Simulation summary

non-crystalline In–Ga–Zn oxide with [In]:[Ga]:[Zn] = 1:4:1, O atom (bonded to 3 Ga; 3.36 Å from the defect) at an O vacancy with one H 2.0 Å away (charge -1; as H on metal; the missing O was bonded to 1 In and 2 Ga; the metals nearest to the vacant site are Ga at 1.5 Å, In at 1.6 Å, Ga at 2.3 Å, Ga at 3.3 Å and Zn at 3.6 Å) by HSE06 on r²SCAN geometries (remark: such values missed their lab check; a learned potential made the glass; metals trap two of the electrons, and in HSE06 such forms are almost never as stable as charge +1) → quadrupole coupling C_Q of ¹⁷O 5.55 MHz
β-Si3N4(0001) with 6.0 NH2 and 6.0 NH per nm², band of the antisymmetric deformation of CH3 bonded to N (8 modes per cell) at the reacting site before the step N-Hf(NH2)(NMe2)2* + NH3 → N-Hf(NH2)2(NMe2)* + HNMe2 (earlier: Hf(NMe2)4 binds at N-H and loses NMe2 as HNMe2, then NH3 replaces the grafted group's NMe2 with NH2, releasing HNMe2), 1.5 nm² cell by rev-vdW-DF2 (remark: such values missed their lab check in r2SCAN+rVV10) → harmonic wavenumber (intensity-weighted mean) 1429 cm-1